{"formula": "Sr-In-Ga compound Sr3In2Ga9", "sg": "Immm", "xc": "DFT (r2SCAN)", "real part ε1 of the complex permittivity for 633 nm light": -3.6, "imaginary part of the relative permittivity at 633 nm": 27}